1. strontium iridium gallium oxide (SrIrGaO6) (P312, no. 149), substitutional Zn on the Ga site (Zn_{Ga}), 1/6 substitution: r2SCAN+SOC D(E) averaged from about 0.4 eV below to about 0.4 eV above E_F 0.512 states/eV per atom
2. Hf4SiC2 (P2_1/m, no. 11): DFT-HSE06 D(E) averaged from about 0.4 eV below to about 0.4 eV above E_F 0.297 states/eV per atom
3. scandium nickel gallium germanide (Sc2Ni4GaGe3) (P-4m2, no. 115), substitutional In on the Ge site (In_{Ge}) (4-fold site), 1/12 substitution: HISS D(E) averaged from about 0.4 eV below to about 0.4 eV above E_F 0.442 states/eV per atom
4. palladium telluride (Pd3Te4) (C2/m, no. 12), neutral Te vacancy (V_{Te}) (4-fold site), 28-site supercell: MS-PBEl D(E) averaged from about 0.4 eV below to about 0.4 eV above E_F 0.501 states/eV per atom
5. Sn2S3Te (P3m1, no. 156), substitutional Sb on the Te site (Sb_{Te}), 1/4 substitution: r2SCAN+D3(BJ) D(E) averaged from about 0.4 eV below to about 0.4 eV above E_F 0.233 states/eV per atom
6. Ti2Pt2S3Se5 (Pm): r2SCAN+D3(BJ)-ATM+SOC D(E) averaged from about 0.4 eV below to about 0.4 eV above E_F 0.211 states/eV per atom
7. Y5HfP6 (C2/m), S substituting for P (site 1 of 2), 1 in 18: HSE03 (remark: doubtful: the average over energy may be far from the value at the Fermi level itself, and can even change the other way) D(E) averaged from about 0.4 eV below to about 0.4 eV above E_F 0.178 states/eV per atom
8. Zr6PdSn2 (P31m): DFT (LDA) D(E) averaged from about 0.4 eV below to about 0.4 eV above E_F 1.023 states/eV per atom
9. intermetallic Ti4Co2Al5 (P2/m, no. 10): MS-PBEl D(E) averaged from about 0.4 eV below to about 0.4 eV above E_F 0.548 states/eV per atom
10. hafnium zirconium bismuth phosphide (Hf3ZrBi2P2) (P3m1, no. 156), substitutional Sb on the Bi site (Sb_{Bi}) (next to 6 Hf), 25% Sb doping: DFT (LDA) D(E) averaged from about 0.4 eV below to about 0.4 eV above E_F 0.325 states/eV per atom
11. intermetallic Sc3IrRhCu (C2/m, no. 12): DFT (LDA) D(E) averaged from about 0.4 eV below to about 0.4 eV above E_F 0.579 states/eV per atom
12. tantalum selenide (TaSe2) (P-6m2, no. 187), substitutional W on the Ta site (W_{Ta}) (site 2 of 3), 1/16 substitution: HISS (remark: doubtful: the cells may differ in a second way, such as a distortion that only some of them made, so their differences needn't come from the stated change) D(E) averaged from about 0.4 eV below to about 0.4 eV above E_F 0.459 states/eV per atom
13. palladium telluride (Pd13Te3) (Fd-3m, no. 227): DFT-PBEsol D(E) averaged from about 0.4 eV below to about 0.4 eV above E_F 0.616 states/eV per atom
14. intermetallic PtNiAl3 (P2_1/m, no. 11): SG4 D(E) averaged from about 0.4 eV below to about 0.4 eV above E_F 0.232 states/eV per atom
15. LaYAuSi3 (Fmmm), neutral Si interstitial, 24-atom cell: DFT (LDA) D(E) averaged from about 0.4 eV below to about 0.4 eV above E_F 0.345 states/eV per atom
16. Ti2GaN (P63/mmc), Pb substituting for Ti, 25% Pb: r2SCAN+rVV10+SOC D(E) averaged from about 0.4 eV below to about 0.4 eV above E_F 0.444 states/eV per atom